First-principles data

Task: estimate the PET-MAD-S 1.6 (machine-learned potential) result for rhombohedral Al3GaInSb5 [R3m] (R3m ordering, 7% unlike pairs).
Answer: ΔE relative to the R3m ordered structure (14% unlike pairs) -0.300 meV/atom

Q: What does DFT (PBEsol) give for rhombohedral Cd5SSeTe3 [R3m] (R3m ordering, 21% unlike pairs)?
A: The ΔE relative to the R3m ordered structure (14% unlike pairs) is 0.500 meV/atom.